Calculated properties

Within HSE06-D3(BJ)//r2SCAN+rVV10 with a CCSD(T) cluster correction, the reaction CH3* + H* → CH4(g) (recombinative desorption) at two neighbouring rebonded atoms at a step's foot (Ge-CH3 and Ge-H) on otherwise Cl-terminated Si(001)-(2×1) with rebonded SB steps (4.73 nm² cell) (remark: not checked against measurements; a state with two lone dangling bonds may have a lower, spin-polarized form) is found to have a reaction energy to the adsorbed products, before desorption of 1.39 eV. gaseous RuMeCl2 (name: dichloro(methyl)ruthenium) was studied in binary-encounter-Bethe (BEB) theory on Hartree-Fock orbitals with an ωB97M-V threshold (remark: not checked against measurements; Hartree-Fock's electronic state may differ from DFT's), where its total EI cross section (70 eV) equals 14.0 Å², its total EI cross section (100 eV) equals 13.6 Å², its total EI cross section (200 eV) equals 10.8 Å², its total EI cross section (500 eV) equals 6.34 Å² and its total EI cross section (1000 eV) equals 3.84 Å². Within HSE06 (partly with r2SCAN force constants) + T-matrix and Boltzmann transport, the F_As defect in zinc-blende InAs (neutral, F relaxed off the site, like an interstitial beside a vacancy, 1e20 defects/cm³) (remark: the same calculation in r2SCAN missed its lab check; rough, as a distortion around the defect is nearly unstable) is found to have a mean phonon-defect scattering rate at 0.5 THz (mass perturbation only) of 0.013 ns⁻¹, a mean phonon-defect scattering rate at 1 THz (mass perturbation only) of 0.25 ns⁻¹, a mean phonon-defect scattering rate at 1.5 THz (mass perturbation only) of 2.6 ns⁻¹ and a mean phonon-defect scattering rate at 2 THz (mass perturbation only) of 7.8 ns⁻¹. Within rev-vdW-DF2, the transition-state structure for O diffusing into the Ru(0001) slab (1.7 O atoms/nm², between its most stable site on the surface and that up to 2.15 Å deep) is found to have a largest atomic displacement in the host lattice of 1.07 Å and a strain energy in the host matrix of 2.59 eV.